Calculated properties

## scandium aluminum nitride ScAlN2 (P3m1, no. 156), -2.4% (0001) biaxial strain, out-of-plane dimension fixed
HSE06+BSE results
refractive index at 589 nm with excitons: 2.496

## LiNbO3-type ZnGeO3 (R3c)
HSE06+BSE results
refractive index at 589 nm with excitons: 2.078

## MgSiO3 post-perovskite (Cmcm, no. 63), [010] axis strained by +2%, remaining dimensions unchanged
HSE06+BSE results
refractive index at 589 nm with excitons: 1.860
expt.: unstrained MgSiO3 (enstatite (orthorhombic)): refractive index 1.65 (at 589 nm, single value)

## cubic perovskite CsMgCl3 (Pm-3m)
HSE06+BSE results
refractive index at 589 nm with excitons: 1.868

## MgZn3S2Se2 (Pm)
HSE06+BSE results
refractive index at 589 nm with excitons: 2.612

## zinc tin oxide Zn2Sn3O8 (C2/m, no. 12)
HSE06+BSE results
refractive index at 589 nm with excitons: 2.052

## magnesium aluminum gallium oxide MgAlGaO4 (Cmc21, no. 36)
HSE06+BSE results
refractive index at 589 nm with excitons: 1.897

## CsSrCl3 (P4/mbm)
HSE06+BSE results
refractive index at 589 nm with excitons: 1.771

## barium hafnium zirconium oxide Ba3HfZr2O9 (P-3m1, no. 164), under +1.12% shear between [0001] and [11-20]
G0W0+BSE results
refractive index at 589 nm with excitons: 2.199

## GeO2 (Fddd, no. 70)
HSE06+BSE results
refractive index at 589 nm with excitons: 1.963
expt.: GeO2 (amorphous): refractive index 1.6 (glass)

## tin chloride SnCl2 (C2/m, no. 12)
G0W0+BSE results
refractive index at 589 nm with excitons: 2.430

## GaAl2BN4 (I-42m), -1% biaxial strain in the (001) plane
HSE06+BSE results
refractive index at 589 nm with excitons: 2.287

## Rb2CdF2I2 (I4/mmm, no. 139), -1.5% (001) biaxial strain, out-of-plane dimension fixed
HSE06+BSE results
refractive index at 589 nm with excitons: 1.996

## MgZn2Se3 (Pmn21), on the lattice of MgZn2S3
HSE06+BSE results
refractive index at 589 nm with excitons: 2.619

## MgAl2O4 spinel (Fd-3m, no. 227), -1.5% strain applied along the [111] axis
HSE06+BSE results
refractive index at 589 nm with excitons: 1.773
expt.: unstrained MgAl2O4 (spinel, Fd-3m): refractive index 1.718 (isotropic)

## scandium indium aluminum nitride Sc2InAl3N6 (P-3m1, no. 164)
HSE06+BSE results
refractive index at 589 nm with excitons: 2.739

## magnesium zinc sulfide MgZnS2 (I-42d, no. 122)
HSE06+BSE results
refractive index at 589 nm with excitons: 2.382

## Cs2CaCl2I2 (I4/mmm), +3% uniaxial strain along [100], other dimensions held
HSE06+BSE results
refractive index at 589 nm with excitons: 1.912

## barium strontium hafnium oxide Ba3SrHf4O12 (Amm2, no. 38), (001) in-plane biaxial strain of +3.6%
HSE06+BSE results
refractive index at 589 nm with excitons: 2.166

## barium strontium oxide Ba3SrO4 (Pm-3m, no. 221), under +3% shear between [110] and [001]
HSE06+BSE results
refractive index at 589 nm with excitons: 2.074

## strontium aluminum sulfide SrAl2S4 (I422, no. 97), (110) in-plane biaxial strain of +1.6%
G0W0+BSE results
refractive index at 589 nm with excitons: 2.201

## zinc-blende ZnS, -1% strain applied along the [001] axis
HSE06+BSE results
refractive index at 589 nm with excitons: 2.646
expt.: unstrained ZnS (zincblende, F-43m): refractive index 2.4 (300 K)

## 2H-AlN, under +1.12% shear between [0001] and [11-20]
HSE06+BSE results
refractive index at 589 nm with excitons: 2.210
expt.: unstrained AlN (P63mc): refractive index 2.1 (infrared)

## YAP (YAlO3), (001) in-plane biaxial strain of -1.6%
HSE06+BSE results
refractive index at 589 nm with excitons: 2.036
expt.: unstrained YAlO3 (Pnma): refractive index 1.97 (mean index)